anatase TiO2 [I41/amd], interstitial C, with the pure elements as reservoirs by DFT-HSE06 (remark: a lower state may be missing; not checked against measurements) -> formation energy (E_F = E_g/2) -2.38 eV, lowest-formation-energy charge state at midgap 4 e, defect formation energy at the valence band maximum (q = +4) -9.74 eV
α-GeTe [R3m, #160], manganese interstitial, Δμ_i = 0 for all elements, relative to the elemental phases by rev-vdW-DF2 with HSE06 band edges (remark: a lower state may be missing; not checked against measurements) -> formation energy (E_F = E_g/2) 1.20 eV, lowest-formation-energy charge state at midgap 1 e
ScAl7N8 [Cm], La on Sc's site, an ordered alloy, with the pure elements as reservoirs by rev-vdW-DF2 with HSE06 band edges (remark: not checked against measurements) -> formation energy (E_F = E_g/2) 3.48 eV, lowest-formation-energy charge state at midgap 0.00 e
cristobalite-like GeSe2 [I-42d, #122], chlorine-on-selenium substitution, Δμ_i = 0 for all elements, relative to the elemental phases by r2SCAN+rVV10 with HSE06 band edges (remark: not checked against measurements) -> formation energy (E_F = E_g/2) 0.05 eV, lowest-formation-energy charge state at midgap 1 e